Calculated properties

[optB88-vdW//r²SCAN+rVV10] amorphous Si3N4 with 4.3 NH2 and 4.3 NH per nm², reaction N-H* + Hf(MeCp)2Me2 → N-Hf(MeCp)2Me* + CH4 (Hf(MeCp)2Me2 = dimethylbis(methylcyclopentadienyl)hafnium), 2.33 nm² cell (remark: not checked against measurements; its edge-sharing tetrahedra may be unusually reactive; one patch of a glass that a learned potential made; the slab has a lower form): reaction energy with the products still adsorbed, referenced to the separated reactants = -2.46 eV, reaction energy including product desorption, relative to the separated reactants = -2.21 eV, reaction energy for desorption of the gaseous product = 0.24 eV
[LAK on r²SCAN geometries] amorphous InZnO_x (In/Zn = 1/5), Zn atom (bonded to 5 O; 2.51 Å from the defect) at interstitial H (charge +1; as a hydroxyl; nearest metals Zn at 2.4 Å, Zn at 2.5 Å, Zn at 2.6 Å, Zn at 2.6 Å and Zn at 2.7 Å) (remark: such values missed their lab check; a learned potential made the glass; includes a lasting rearrangement of the glass): ⁶⁷Zn NQCC (C_Q) = 18.7 MHz
[r²SCAN+rVV10] a single Mo adatom on Nb(100) (remark: this method missed its lab check on metal adatoms): E_ads (vs. isolated atom, negative = bound) = -5.753 eV
[HSE06 on r²SCAN+rVV10 geometries] Bi substituting for Hf at the 180° domain wall on (010) in ferroelectric orthorhombic (Pca2_1) Hf0.5Zr0.5O2, Pbca-like wall with tetragonal mode reversed and polar layers in registry, layered cation order along c, q = -1, defect at (0, 0, 0) in the nonpolar parent cell, one defect per 53 Å² of wall (remark: not checked against measurements; uncorrected for its images' field, which can attract the wall): binding energy of the defect to the domain wall, positive for attraction = 0.076 eV, absolute energy difference between the two domains = 0.000 eV
[RPBE on rescaled r²SCAN geometries] Cu in Fm-3m, (111) cleavage through a layer of substitutional Mg on Cu sites, Mg areal density 4.52 nm⁻², i.e. 1 per 4 in-plane primitive cells, uncharged cell, interlayer spacing 2.06 Å at the cut (remark: not checked against measurements): energy per unit cross-sectional area to cleave into two relaxed surfaces = 1.959 J m-2
[transition-state theory on rev-vdW-DF2//r²SCAN+rVV10] TiN(111) with a full monolayer of O at the next-layer N lattice sites and 1/3 ML H bonded to O, MoOCl4 adsorbed, A = 0.93 nm², P = 10 Pa (remark: not checked against measurements; includes a rearrangement of the surface): log10 θ_mol,eq (fractional, non-reactive) at 250 °C = -0.5
[r²SCAN+rVV10 + spin-orbit coupling] W adatom (on S face) on free-standing Janus 2H-WSSe monolayer (remark: the same atoms are lower as another defect; such values missed their lab check): charge-state transition level (−2/−1) referenced to the VBM = 2.13 eV, charge-state transition level (−2/−1) under the CBM = -0.55 eV, CTL (-1/-2) w.r.t. vacuum = -3.30 eV
[HSE06 (partly with r²SCAN force constants) + T-matrix and Boltzmann transport] α-Al2O3 in R-3c, P on Al's site, charge +2, no free-carrier scattering, 1e20 defects/cm³, averaged over directions (remark: the same calculation in r2SCAN missed its lab check on dopants that give free carriers; the defect's scattering is probably a little low): lattice thermal conductivity κ_L at 300 K for a boundary mean free path of 20 nm = 11.4 W m-1 K-1, lattice thermal conductivity κ_L at 300 K for a boundary mean free path of 100 nm = 18.8 W m-1 K-1, lattice thermal conductivity κ_L at 300 K for a boundary mean free path of 1000 nm = 28.0 W m-1 K-1
[r²SCAN ΔSCF on r²SCAN+rVV10 geometries] W(110) (clean surface), Br atom (bonded to Hf, and to W of the surface; one of 2 alike) of intact adsorbed HfBr4, adsorbed at an areal density of 0.88/nm² (remark: its lab check passed, but had no case like this; at best metastable, as a reacted form is lower): Fermi-referenced Br 3d5/2 XPS binding energy calibrated to a single measured peak = 69.22 eV
[detailed balance with unit sticking on optB88-vdW//rev-vdW-DF2] MoO2I adsorbed on the (110) facet of Mo5Si3 with Si as the terminating layer (remark: the same calculation in rev-vdW-DF2 missed its lab check on binding energies): log10 of the desorption rate constant in s⁻¹ at 200 °C = -26.9, log10 of the desorption rate constant in s⁻¹ at 300 °C = -18.9, log10 of the desorption rate constant in s⁻¹ at 400 °C = -13.2
[r2SCAN] amorphous InGaZnO_x (In/Ga/Zn molar ratio 4/1/1), In atom (bonded to 6 O at 2.11 to 2.34 Å), melt-quench model no. 3, without defects (remark: such values missed their lab check, which had only other elements; a learned potential made the glass): ¹¹⁵In quadrupolar coupling constant C_Q = -206 MHz, electric-field-gradient (EFG) asymmetry η = 0.41
[HSE06+rVV10 on r²SCAN+rVV10 geometries] single Fe atom on S-deficient freestanding monolayer 1H-MoS2, two neighbouring S atoms removed from the top surface (remark: not checked against measurements; assumes that the spin changes freely): through-layer migration barrier for an atom landing on the upper face, relative to its landing site = 3.67 eV, E_a for penetration of the sheet from below, from the landing site = 2.27 eV
[scalar-relativistic r²SCAN] an isolated pair of neutral Pd and Hf atoms, lowest electronic state found, the interaction energy over the bare nuclei's repulsion (remark: not checked against measurements): screening function at r = 0.35 Å = 0.0804, screening function at r = 0.4 Å = 0.0627, screening function at r = 0.45 Å = 0.0490, screening function at r = 0.5 Å = 0.0382, screening function at r = 0.6 Å = 0.0244, screening function at r = 0.7 Å = 0.0161
[HISS] oxygen interstitial (O_i) in low-density amorphous InGaZnO4, density 5.24 g/cc, site forming a peroxide O–O dimer in charge state 0, first O bound to In (2.14 Å) and In (2.15 Å), second to Zn (2.04 Å) and In (2.28 Å) (remark: a learned potential made the glass; not checked against measurements, and a related check on crystals missed; one site in one model; includes a lasting rearrangement of the glass): charge-state transition level (−2/0) under the CBM = 1.63 eV, charge-state transition level (−2/0) referenced to the VBM = 1.72 eV
[PBEsol on HSE06 geometries] 4H-SiC, vacancy–Cl complex (V_Si–Cl_C), 4H polytype, charge +2, spin 3/2, on the hexagonal site of Si and the quasi-cubic site of C, about Cs symmetry, nucleus: Si with 4 C at 1.84 to 1.90 Å, 1.84 Å from the atom with the most spin (remark: a state with opposed spins is lower; the ground state is unsure; the isotropic part lacks core polarization): A_iso(²⁹Si) = 8.83 MHz, ²⁹Si anisotropic hyperfine parameter b (with A∥ = a + 2b) = 0.14 MHz
[RPBE//rev-vdW-DF2] reaction CH2NH2* → CH2NH* + H* on Si-terminated ZrSi2(021) (axes c < a < b) (remark: not checked against measurements): ΔE_rxn (species adsorbed separately) = 0.17 eV
[HSE06+D3(BJ)//r²SCAN+rVV10] Sb_2 cluster supported on a WSe2 monolayer, no chemical reaction with the support (remark: the same calculation in r2SCAN+rVV10 missed its lab check): energy of the heaped or upright form less the flat-lying form = 0.16 eV
[HSE06 (partly with r²SCAN force constants) + T-matrix and Boltzmann transport] zinc-blende AlAs in F-43m, Ti on Al's site, charge +1, no free-carrier scattering, 1e20 defects/cm³ (remark: the same calculation in r2SCAN missed its lab check on dopants that give free carriers; the defect's scattering is probably a little low): mean phonon-defect scattering rate τ⁻¹ at 0.5 THz from the force-constant perturbation V_K alone = 0.028 ns⁻¹, mean phonon-defect scattering rate τ⁻¹ at 1 THz from the force-constant perturbation V_K alone = 0.51 ns⁻¹, mean phonon-defect scattering rate τ⁻¹ at 1.5 THz from the force-constant perturbation V_K alone = 3.1 ns⁻¹, mean phonon-defect scattering rate τ⁻¹ at 2 THz from the force-constant perturbation V_K alone = 12 ns⁻¹, mean phonon-defect scattering rate τ⁻¹ at 3 THz from the force-constant perturbation V_K alone = 47 ns⁻¹, mean phonon-defect scattering rate τ⁻¹ at 4 THz from the force-constant perturbation V_K alone = 44 ns⁻¹
[LAK on r²SCAN geometries] amorphous InGaZnO_x (In/Ga/Zn molar ratio 1/2/1), O atom (bonded to 2 In and 1 Ga; 3.23 Å from the defect) at an O vacancy (charge 0; the missing O was bonded to 1 In and 2 Ga; nearest metals Ga at 1.4 Å, In at 1.7 Å, Ga at 2.9 Å, Zn at 3.3 Å and Ga at 3.4 Å) (remark: such values missed their lab check; a learned potential made the glass): ¹⁷O quadrupole coupling constant (C_Q) = 5.33 MHz
[r²SCAN-D4//ωB97X-D3(BJ)] the gas-phase dissociative electron attachment e⁻ + InCl(OiPr) → In(OiPr) + Cl⁻ (remark: not checked against measurements): thermodynamic energy threshold E_thr at 0 K = -1.29 eV
[r2SCAN] amorphous InZnO_x (In/Zn = 1/2), O atom (bonded to 1 In and 3 Zn; 3.05 Å from the defect) at interstitial H (charge +1; as a hydroxyl; nearest metals Zn at 2.5 Å, Zn at 2.5 Å, In at 2.7 Å, In at 2.9 Å and Zn at 3.1 Å) (remark: such values missed their lab check; a learned potential made the glass; includes a lasting rearrangement of the glass): ¹⁷O quadrupole coupling constant (C_Q) = -2.55 MHz, electric-field-gradient (EFG) asymmetry η = 0.59
[r²SCAN+rVV10] α-cristobalite SiO2(101) slab terminated with F at an areal density of 4.9 nm⁻², etch step (*O)SiF3 + HF(g) → *OH + SiF4(g) (HF breaking the last Si-O back bond; once the site has reacted with 2 HF), periodic slab with a lateral area of 1.63 nm²: highest occupied level of the slab relative to the vacuum level before reaction = -9.17 eV, LUMO level of the slab before the etch step (E_vac = 0) = -2.26 eV, dipole change Δμ per cell along the outward surface normal (TS minus starting surface) = -0.24 e Å
[r²SCAN+rVV10] AlMe2(OiPr) adsorbed on AlN(0001), with NH2 on three in four of the top Al atoms and NH3 on the rest, intact molecule, surface coverage 1.00 nm^-2 (remark: the slab has an unscreened polarization field): shortest Al-N bond length between adsorbate and surface = 2.00 angstrom, shortest H-bond distance r(H···O), surface N-H donor = 1.87 angstrom, largest-magnitude change in Al-O bond length on adsorption (signed) = 0.065 angstrom, largest-magnitude change in Al-C bond length on adsorption (signed) = 0.043 angstrom
[r2SCAN] 2H-WS2 in P63/mmc, N on S's site next to a vacancy of S, 2H polytype, at the measured lattice, charge +1: avg. Bader charge (3 W sites, 1.9 Å from defect center) = 1.50 e, avg. Bader charge (6 S sites, 3.3 Å from defect center) = -0.69 e, avg. Bader charge (6 S sites, 3.7 Å from defect center) = -0.66 e
[r²SCAN + Boltzmann transport with a constant relaxation time] CaCdSn in P-62m, relaxed using the r2SCAN functional (remark: this method missed its lab check on Hall coefficients for a constant mean free path; the mean Hall coefficient's sign depends on the scattering that is assumed): low-field ordinary Hall constant at 295 K for a field applied along the a direction (positive if hole-like) = 63.3 ×10⁻¹⁰ m³/C, ordinary weak-field Hall coefficient at 295 K with the field along the c axis (negative for electron-like carriers) = 17.3 ×10⁻¹⁰ m³/C, orientation-averaged normal Hall coefficient at 295 K (low field, negative for n-type conduction) = 48.0 ×10⁻¹⁰ m³/C
[rev-vdW-DF2//r²SCAN+rVV10] HBr-covered Ge(100), 4.7 molecules/nm² adsorbed on the clean p(2×2) buckled-dimer reconstruction, removal of one surface atom as GeBr2(g), lateral cell area of 1.28 nm² (remark: not checked against measurements; a rebuilt layer, which a real surface needn't reach; an upper bound): energy required for removal at the least strongly held site found, any ligands being taken from the surface = 1.86 eV
[r²SCAN-D4/SMD//B3LYP-D4] Si-C bond breaking by HF in the water-solvated Si(OH)3-CH3 cluster model of a low-permittivity organosilicate, 3 extra explicit H2O, [etchant] = 1 M, associative pathway (remark: this method missed its lab check; the change with temperature is unreliable): common logarithm of the transition-state theory (TST) rate per bond per second in 1 molar etchant at 80 °C = -10.2
[r²SCAN ΔSCF on r²SCAN+rVV10 geometries] Ir(111) surface with a 1/4 ML (2×2) oxygen overlayer in fcc hollow sites, N atom (bonded to H, N and C; donating an H bond to O) of intact adsorbed benzotriazole, adsorbed at an areal density of 0.98/nm² (remark: not checked against measurements): core-level N 1s binding-energy shift (relative to N bonded to H, C and N in gaseous benzotriazole, after adding the adsorbate-free surface's work function) = -0.79 eV, initial-state part of the N 1s shift (relative to N bonded to H, C and N in gaseous benzotriazole, after adding the adsorbate-free surface's work function) = 1.52 eV, final-state (screening) part of the N 1s shift (relative to N bonded to H, C and N in gaseous benzotriazole, after adding the adsorbate-free surface's work function) = -2.31 eV
[LAK on r²SCAN geometries] InAs (F-43m) with Si on 6.25% of the In sites (1.1×10²¹ cm⁻³), periodic array of neutral dopants, at the undoped r2SCAN+rVV10 lattice, no spin-orbit coupling (remark: the same calculation in HSE06 missed its lab check; the sampled k-points may miss some valleys): Fermi energy measured from the top of the valence band = 1.746 eV, blue shift of the absorption edge = 1.264 eV, optical effective mass of electrons m*_opt = 0.281 mₑ, ħω_p = 2.34 eV
[optB88-vdW on rev-vdW-DF2 geometries] bare m-WO3(001) surface, ordered monolayer of the alcohol C8H18O (R-OH → RO* + H*, R = octyl, H* on a surface anion) (remark: not checked against measurements; a small difference, which magnifies errors; at one density or more, protons moved, so the layer isn't quite the equation's product): energy change per molecule added on taking the packing density from 1.84 to 3.69 per nm² (negative if energy is released) = -2.2 eV
[r²SCAN on r²SCAN+rVV10 geometries] clean NiAl(110) surface, B atom (bonded to 3 Cl, and to Ni of the surface) of intact adsorbed BCl3, adsorbed at an areal density of 1.08/nm²: ground-state q_Bader(B) = 1.30 e, Bader charge of B with the core hole (hole charge included) = 0.17 e, change in adsorbate Bader electron population from the ground state to the core-hole state (overestimates electron transfer) = 0.92
[r2SCAN] tungsten atom replacing iridium at the Σ3 [1-10](111) symmetric tilt grain boundary in IrAl of CsCl type, segregation site: most open Ir, boundary area per solute atom = 0.62 nm² (remark: not checked against measurements): E_seg relative to a substitutional site in bulk IrAl (negative if bound) = 0.37 eV